{"formula": "tetragonal antiperovskite Li2HOCl", "case": "2D sheet, 3-layer slab", "xc": "rVV10", "cleavage energy [J m-2]": 1.49}
{"formula": "trigonal Sc2C", "sg": "P-3m1, #164", "case": "(11-20)-oriented surface, 8.2 Å slab", "xc": "HSEsol", "remark": "doubtful: it includes the strain energy of another functional's geometry", "γ_surf [J m-2]": 1.80}
{"formula": "cubic MgO2", "case": "substitutional germanium impurity at the magnesium site (Ge_Mg), substitution level 1/16", "xc": "MACE-MPA-0+D3(BJ) (machine-learned potential)", "ΔE_sub [eV]": 1.33}
{"formula": "orthorhombic WGe2", "sg": "Pnma, #62", "case": "(001)-oriented surface, 17.1 Å slab", "xc": "r2SCAN", "mean nearest-neighbor separation [Å]": 2.586, "film thickness (nucleus to nucleus) [Å]": 15.41, "shortest interatomic distance [Å]": 2.524}
{"formula": "tetragonal La2RuPt3P4", "sg": "P-4m2, #115", "case": "substitutional scandium impurity at the lanthanum site (Sc_La), substitution level 1/8", "xc": "BLYP", "density of states N(E) averaged over approximately E_F ± 0.4 eV [states/eV per atom]": 0.481}
{"formula": "hexagonal Mg4IrRhSn2", "sg": "P-6m2, #187", "case": "substitutional nickel impurity at the rhodium site (Ni_Rh), substitution level 1/4", "xc": "PBEsol", "remark": "doubtful", "ΔE_sub [eV]": 0.59}
{"formula": "tetragonal TiTaMn", "sg": "I4mm, #107", "case": "(110)-oriented surface, 10.7 Å slab", "xc": "r²SCAN+rVV10", "workfunction [eV]": 4.61}
{"formula": "CrNi8", "sg": "I4/mmm", "xc": "PBEsol", "lattice constant a [Å]": 7.348, "c lattice constant [Å]": 3.460}
{"formula": "tetragonal Ni7GaP2", "sg": "I4/mmm, #139", "case": "(100)-oriented surface, 7.2 Å slab", "xc": "HSE06", "workfunction [eV]": 4.68}
{"formula": "cubic ScZrNi2", "sg": "Fm-3m, #225", "case": "(110)-oriented surface, 8.9 Å slab", "xc": "PBEsol", "γ_surf [J m-2]": 1.48}
{"formula": "tetragonal Hf4RhZn", "sg": "P4/mmm, #123", "case": "substitutional niobium impurity at the hafnium site (Nb_Hf) (13-fold site), substitution level 1/16", "xc": "r2SCAN", "lattice constant a [Å]": 3.250, "c lattice constant [Å]": 10.74, "average distance from the dopant site to its 13 nearest neighbors [Å]": 3.045, "volume change per atom [%]": -0.755}
{"formula": "zircon ScVO4", "xc": "HSE06+BSE", "lowest direct exciton binding energy [eV]": 0.526, "BSE refractive index at 589 nm": 2.302}
{"formula": "Ta2Co", "sg": "I4/mcm", "case": "Ir substituting for Co, 1 in 8", "xc": "AM05", "remark": "doubtful: it includes the strain energy of another functional's geometry", "ΔE_sub [eV]": -0.39}
{"formula": "Ca3Ag2Zn", "sg": "P4/mmm", "case": "(101) surface, 6.9 Å film", "xc": "r2SCAN", "remark": "doubtful", "density of states N(E) averaged over approximately E_F ± 0.2 eV [states/eV per atom]": 0.663}
{"formula": "trigonal HfWC", "sg": "P31m, #157", "case": "neutral carbon vacancy (V_C) (site 2 of 2), supercell size: 27 atoms", "xc": "HISS", "density of states N(E) averaged over approximately E_F ± 0.4 eV [states/eV per atom]": 0.358}
{"formula": "LaZrSi", "sg": "P4/nmm", "case": "Hf substituting for Zr, 1 in 8", "xc": "PBEsol", "density of states N(E) averaged over approximately E_F ± 0.4 eV [states/eV per atom]": 1.140}
{"formula": "cubic RhCoZnAl", "sg": "F-43m, #216", "case": "neutral zinc vacancy (V_Zn), supercell size: 32 atoms", "xc": "PBEsol", "density of states N(E) averaged over approximately E_F ± 0.4 eV [states/eV per atom]": 0.873}
{"formula": "orthorhombic Cd2Zn4S3Se3", "sg": "Pmm2, #25", "case": "substitutional arsenic impurity at the selenium site (As_Se) (site 2 of 3), substitution level 1/6", "xc": "r2SCAN", "ΔE_sub [eV]": 2.14}
{"formula": "monoclinic TiTa2C2", "sg": "C2/c, #15", "case": "substitutional boron impurity at the carbon site (B_C), substitution level 1/12", "xc": "HSE03", "density of states N(E) averaged over approximately E_F ± 0.4 eV [states/eV per atom]": 0.408}
{"formula": "KReCl6", "sg": "Fm-3m", "xc": "PBEsol", "V/N [Å³/atom]": 39.2}
{"formula": "orthorhombic ordered AgTe0.5S0.5", "sg": "Cmc21, #36", "xc": "SG4", "density of states N(E) averaged over approximately E_F ± 0.2 eV [states/eV per atom]": 0.144}
{"formula": "rhombohedral SrNiF6", "sg": "R-3m, #166", "case": "(11-20)-oriented surface, 3.6 Å slab", "xc": "PET-OMAD-S (machine-learned potential)", "γ_surf [J m-2]": 0.23}
{"formula": "monoclinic ordered RbNaCuSb0.5P0.5", "sg": "Pm, #6", "xc": "MACE-MPA-0 (machine-learned potential)", "remark": "doubtful", "V/N [Å³/atom]": 27.0}
{"formula": "orthorhombic ordered In0.2Ga0.2Al0.6N", "sg": "Imm2, #44", "case": "neutral aluminum vacancy (V_Al) (site 2 of 3), supercell size: 50 atoms", "xc": "r²SCAN+D3(BJ)-ATM", "total spin moment m_s of the cell [μB]": 3, "highest spin magnetic moment among all atomic sites [μB]": 0.540}
{"formula": "rhombohedral KNa2Ag3P2", "sg": "R-3m, #166", "case": "neutral sodium on the potassium site (Na_K), supercell size: 32 atoms", "xc": "AM05", "theoretical max. energy gap near E_F [eV]": 0.398, "theoretical gap between the highest occupied and lowest unoccupied levels [eV]": 0.398}
{"formula": "NbVMn2", "sg": "P4/mmm", "case": "(110) surface, 4.1 Å film", "xc": "PBEsol+DMFT", "largest paramagnetic-state d-shell local moment at long times [μB]": 0.667, "largest instantaneous d-shell moment m_inst [μB]": 2.135, "m*/m_band": 1.571}
{"formula": "monoclinic CrPt5", "sg": "Cm, #8", "xc": "PBEsol", "E_form [eV per atom]": -0.06}
{"formula": "monoclinic Au7Ag5", "sg": "C2/m, #12", "case": "(010)-oriented surface, 8.6 Å slab", "xc": "HSE06", "remark": "doubtful", "density of states N(E) averaged over approximately E_F ± 0.2 eV [states/eV per atom]": 0.287}
{"formula": "tetragonal TaNbRu5Co", "sg": "P4/mmm, #123", "case": "neutral ruthenium vacancy (V_Ru) (next to 4 Nb and 8 Ru), relative to the pure elements, supercell of 32 atoms", "xc": "PBEsol", "formation energy E_f [eV]": 2.49}
{"formula": "BaMg2Ge2", "case": "(100)-oriented film, ~9 Å thick, outermost Mg replaced by Cd", "xc": "PBEsol", "mean nearest-neighbor separation [Å]": 2.801, "vertical distance between the top and bottom atoms [Å]": 6.937, "nearest-neighbor distance between a substituted site and the rest of the film [Å]": 2.646}
{"formula": "Zr3Nb2Sn3", "sg": "P63/mcm", "case": "In substituting for Sn, 1 in 12", "xc": "r2SCAN", "lattice constant a [Å]": 8.369, "c lattice constant [Å]": 5.626, "average distance from the dopant site to its 11 nearest neighbors [Å]": 3.026, "volume change per atom [%]": 0.036}
{"formula": "Ga2Se3", "sg": "I41md", "xc": "HSE06", "theoretical bandgap [eV]": 2.77, "lab value": "Ga2Se3 (phase not stated): band gap = 2.0 eV"}